First-principles data

According to HSE06 with spin–orbit coupling, electrons in La2O2(CN2) [P-3m1] has a Seebeck coefficient at 300 K (doping 1e+18 per cm³) of -627 μV/K, a Seebeck coefficient at 300 K (doping 1e+19 per cm³) of -430 μV/K, a Seebeck coefficient at 300 K (doping 1e+20 per cm³) of -242 μV/K and a Seebeck coefficient at 300 K (doping 1e+21 per cm³) of -83 μV/K.

At the HSE06 with spin–orbit coupling level, electrons in Mg4B6O12S [I-43m, cubic] shows a Seebeck coefficient at 300 K (doping 1e+18 per cm³) of -406 μV/K, a Seebeck coefficient at 300 K (doping 1e+19 per cm³) of -215 μV/K and a Seebeck coefficient at 300 K (doping 1e+20 per cm³) of -70 μV/K.